First-principles data

YHf2Zr3N6 (C2/m), (100) surface, 6.9 Å film / HISS / density of states within about 0.2 eV of the Fermi level 0.192 states/eV per atom
Ti5Se4 (001) (I4/m), slab thickness = 5.1 Å / HSE / density of states within about 0.2 eV of the Fermi level 0.454 states/eV per atom
YCu4Zn2 (101) (I4/mmm), slab thickness = 3.9 Å / HSE / density of states within about 0.2 eV of the Fermi level 0.431 states/eV per atom
CoCu4Al5 (010) (C2/m), slab thickness = 4.0 Å / HISS / density of states within about 0.2 eV of the Fermi level 0.308 states/eV per atom / spin polarisation near the Fermi level 0.47 % / largest spin moment on one atom 1.837 μB
Ni3GeSe4 (100) (I-42m), slab thickness = 5.4 Å / HSE / density of states within about 0.2 eV of the Fermi level 0.415 states/eV per atom
Au6Ag5Cu (001) (Immm), slab thickness = 6.1 Å / GGA-PBEsol (remark: doubtful) / density of states within about 0.2 eV of the Fermi level 0.356 states/eV per atom
Ca2PtAu (010) (Amm2), slab thickness = 3.9 Å / r²SCAN (remark: doubtful) / density of states within about 0.2 eV of the Fermi level 0.580 states/eV per atom
Hf2Ni3CuAl2 (11-20) (P3m1), slab thickness = 10.2 Å / r²SCAN / density of states within about 0.2 eV of the Fermi level 0.637 states/eV per atom
Ta2Pt3S2Se8 (C2/m), sheet, 2 layers / N12 / density of states within about 0.2 eV of the Fermi level 0.263 states/eV per atom
ordered RuGe0.5Si0.5 (110) (Fm-3m), slab thickness = 8.4 Å / TM (remark: doubtful) / density of states within about 0.2 eV of the Fermi level 0.431 states/eV per atom
Ba3In2Ge2 (100) (Immm), slab thickness = 8.9 Å / GGA-PBEsol / density of states within about 0.2 eV of the Fermi level 0.849 states/eV per atom
AuGa (P63/mmc), (11-20) surface, 7.7 Å film / r²SCAN / density of states within about 0.2 eV of the Fermi level 0.327 states/eV per atom